Calculated properties

According to WC, Nb2InC MAX phase (remark: doubtful: it includes the strain energy of another functional's geometry) has a formation energy from the elements of -0.51 eV/atom.
At the PBEsol level, Ga2ScN3 (space group I-4m2) shows a cell volume per atom of 12.3 Å³ per atom.